DFT results

GAM gives a (001) slab of HfTa5W6 (Immm) (d_slab = 6.8 Å) a work function of 4.7 eV.
LDA predicts that a (010) film of Ni2SnSb (roughly 10 angstroms thick, using the ordered phase's crystallographic axes) has a work function of 4.5 eV.
TM gives a (001) film of CaPtH4 (about 10 Å thick, orientation given in the ordered crystal's axes, with bromine in place of the outermost hydrogen) a work function of 3.4 eV.
vdW-DF-cx gives the (100) surface of Ca2MgNi2 (Immm) (10.3 Å film) a work function of 3.1 eV.
r2SCAN predicts that the (100) surface of Fe4Pd4Ni5 (I4/m) (4.7 Å film) has a work function of 4.5 eV.
HSE06 gives a (0001) slab of ScTi3In3 (P63/m) (d_slab = 11.7 Å) a work function of 4.1 eV.
PBEsol gives a (110) slab of Au3Sn2Sb2 (C2/m) (d_slab = 12.1 Å) a work function of 4.5 eV.
PBEsol predicts that a (0001) slab of Ti3Nb2Al2 (R-3m) (d_slab = 13.3 Å) has a work function of 3.2 eV.
r2SCAN gives a (010) slab of Ti5MoC6 (C2/m) (d_slab = 9.1 Å) a work function of 3.5 eV.
HSE12s gives a (111) slab of Rh3Ga (Pm-3m) (d_slab = 13.1 Å) a work function of 4.9 eV.
LDA predicts that a (001) slab of YHfSb (P4/nmm) (d_slab = 8.1 Å) (remark: doubtful) has a work function of 2.1 eV.
r2SCAN+SOC predicts that the (010) surface of PtAuAg2 (C2/m) (8.5 Å film) has a work function of 4.6 eV.
optB88-vdW predicts that the (100) surface of Ag8Cu (P-1) (9.4 Å film) has a work function of 4.3 eV.
v2-sregTM gives a (100) slab of Pt2Cu (Pnma) (d_slab = 7.6 Å) a work function of 5.4 eV.
HSE12s predicts that a (100) slab of WTi3C4 (I4/mmm) (d_slab = 4.3 Å) has a work function of 3.5 eV.
AM05 gives a (10-10) slab of Zr6SnBi2 (P-62m) (d_slab = 20.0 Å) a work function of 3.1 eV.